DFT results

r²SCAN run on cubic ordered In0.25Al0.75P (P-43m), substitutional palladium impurity at the indium site, an ordered alloy (remark: this charge state isn't settled) finished: distance from the Pd atom to its nearest neighbour, P (charge +1) = 2.35 Å, displacement of the Pd atom from the lattice site (charge +1) = 0.16 Å, distance from the Pd atom to its nearest neighbour, P (charge 0) = 2.39 Å, displacement of the Pd atom from the lattice site (charge 0) = 0.01 Å, distance from the Pd atom to its nearest neighbour, P (charge -1) = 2.38 Å, displacement of the Pd atom from the lattice site (charge -1) = 0.13 Å
rev-vdW-DF2 on r2SCAN+rVV10 geometries run on Y2Si2O7 with an amorphous structure, one Ne atom, at one cell's lowest site, centred 2.56 Å from the nearest atom of the undisturbed glass, closest contact Ne to O 2.60 Å (remark: not checked against measurements; a learned potential made the glass) finished: solution energy (from the free gas, negative if bound) = 0.13 eV